Computed values

RuRh₃ intermetallic (space group P6₃/mmc), (0001)-oriented surface, 6.5 Å film
functional: hybrid DFT (HSE06)
calculated band-gap energy: 0.00 eV

FeAuZn intermetallic (space group P4/nmm), (101)-oriented surface, 11.3 Å film
functional: DFT (PBEsol)
specific surface energy: 1.52 J/m2

Ta2AlC MAX phase (space group P63/mmc), Cu substituting for Al, 1 in 8
functional: DFT (r2SCAN)
ΔE_sub: 1.14 eV

VPt₃Te₈ (vanadium platinum telluride) (space group P-3m1), platinum-site tantalum (Ta(Pt)) (site 2 of 2), 1 in 9
functional: r2SCAN+D3(BJ)
ΔE_sub: 1.47 eV

Al₆PAs₃Sb₂ (space group Pm)
functional: mTASK
calculated largest gap near E_F: 1.957 eV
calculated ε(lowest unoccupied) − ε(highest occupied): 1.957 eV

Zr₂Ge (zirconium germanide) (space group P4/nmm)
functional: DFT (PBEsol)
E_f: -0.74 eV/atom

RbK₂LaBr₆ (rubidium potassium lanthanum bromide) (space group R3), neutral lanthanum vacancy (VLa), 40-atom cell, from the pure elements
functional: MS1
remark: doubtful: it includes the strain energy of another functional's geometry
defect formation enthalpy ΔH_f: 11.15 eV

NiFe2Se4 (space group C2/m), (001) surface, 15.6 Å film
functional: DFT (PBEsol)
calculated band-gap energy: 0.00 eV

Zr₄TaN₄ (zirconium tantalum nitride) (space group I4/m), (001)-oriented surface, 6.9 Å film
functional: hybrid DFT (HSE06)
density of electronic states g(E) within roughly 0.2 eV on either side of the Fermi level: 0.388 states/eV per atom

HfIr2In (space group I4/mmm), (100) surface, 8.6 Å film
functional: optB88-vdW
density of electronic states g(E) within roughly 0.2 eV on either side of the Fermi level: 0.524 states/eV per atom

In₅P₃As₂ (space group C2)
functional: DFT (r2SCAN)
volume: 26.8 Å³ per atom

ThCuAsO (space group P4/nmm)
functional: MS1
density of electronic states g(E) within roughly 0.4 eV on either side of the Fermi level: 0.052 states/eV per atom

AlSiP₃ (space group Pnma), (001)-oriented surface, 9.1 Å film
functional: DFT (PBEsol)
conduction band minimum below the vacuum level: 4.92 eV

BaPtGa₃ intermetallic (space group I4mm)
functional: PET-MAD-S 1.6 (machine-learned potential)
bulk modulus B_0: 67 GPa

YSc₇N₈ (yttrium scandium nitride) (space group P4/mmm), nitrogen-site carbon (CN) (site 3 of 5), 12.5% C
functional: hybrid DFT (HSE06)
calculated ε(lowest unoccupied) − ε(highest occupied): 0.000 eV

K₂HfH₆ (potassium hafnium hydride) (space group P-62m)
functional: DD-PBE0
calculated band-gap energy: 5.74 eV

Li₂CaI₄ (lithium calcium iodide) (space group C2/m), (110)-oriented surface, 13.0 Å film
functional: LAK
ionization potential: 6.75 eV

Sr₂AsI, film, in (11-20) orientation,, about 9 Å thick (on the ordered crystal's own axes)
functional: HSEsol
conduction band minimum below the vacuum level: 2.14 eV

YPd₈Ga₄ intermetallic (space group C2/m), gallium-site mercury (HgGa), 1 in 8
functional: TASK
density of electronic states g(E) within roughly 0.4 eV on either side of the Fermi level: 0.354 states/eV per atom

K2CuIrH6 (space group P-3m1), (11-20) surface, 11.3 Å film
functional: r2SCAN+D3(BJ)
ionization potential: 3.38 eV

PtBiAs (space group P213)
functional: TPSS
density of electronic states g(E) within roughly 0.4 eV on either side of the Fermi level: 0.265 states/eV per atom

Ru9Ir5 (space group P3m1)
functional: r2SCAN+D3(BJ)+SOC
E_f: -0.01 eV/atom

Tl₂GeS₃ (space group P-1)
functional: r2SCAN+rVV10
calculated largest gap near E_F: 1.742 eV
calculated ε(lowest unoccupied) − ε(highest occupied): 1.742 eV
measured: band gap = 2.3 eV

HgTe (space group F-43m), Sb substituting for Hg, 1 in 16
functional: DFT (r2SCAN)
remark: doubtful
ΔE_sub: 1.43 eV

GaSbSeTe₂ (space group Cm)
functional: rev-vdW-DF2
remark: doubtful: a reported test of magnetic order or of stability may not show what is said of it
volume: 30.5 Å³ per atom

rhombohedral BiFeO₃ (space group R3c), iron-site tellurium (TeFe), 1 in 8
functional: MS-PBEl
remark: doubtful: it includes the strain energy of another functional's geometry
ΔE_sub: 2.92 eV

Zr₂ZnAl intermetallic (space group Amm2), (010)-oriented surface, 10.1 Å film
functional: DFT (r2SCAN)
average nearest-neighbor distance ⟨d_NN⟩: 2.680 Å
slab thickness between the outermost nuclei: 8.165 Å
minimum interatomic distance: 2.531 Å

inverse Heusler Mn₂CoSb, (110)-oriented surface, 4.2 Å film
functional: DFT (PBEsol)
calculated band-gap energy: 0.00 eV

TiCoAl intermetallic (space group P6₃/mmc), (10-10)-oriented surface, 10.8 Å film
functional: vdW-DF2
density of electronic states g(E) within roughly 0.2 eV on either side of the Fermi level: 0.541 states/eV per atom

Cu₃AsTe₄ (space group Pmn2₁), arsenic-site antimony (SbAs), 1 in 4
functional: DFT (r2SCAN)
unit cell dimension a: 8.452 Å
length of lattice vector b: 7.267 Å
c: 6.981 Å
⟨d_NN⟩ (dopant site, 4-fold coordination): 2.819 Å
ΔV/V (per-atom volumes): 1.328 %

RuPd₈ intermetallic (space group I4/mmm)
functional: DFT (LDA)
magnetic moment: 0.21 μB/atom

RbAgZnSe₂ (rubidium silver zinc selenide) (space group C2/m), silver-site lead (PbAg), 1 in 6
functional: DFT (PBEsol)
ΔE_sub: 0.80 eV